Bi4As2Se3 (space group P-3m1) | r2SCAN with spin-orbit coupling | E_inv (r2SCAN, negative for inverted bands) -0.34 eV
AgCuHgSiSe4 (space group I-4) | r2SCAN with spin-orbit coupling | E_inv (r2SCAN, negative for inverted bands) 0.19 eV
Cu2MgGeTe4 (space group I-42m) | r2SCAN with spin-orbit coupling | E_inv (r2SCAN, negative for inverted bands) 0.26 eV
AgHg2GaTe4 (space group I-42m) | r2SCAN with spin-orbit coupling | E_inv (r2SCAN, negative for inverted bands) 0.08 eV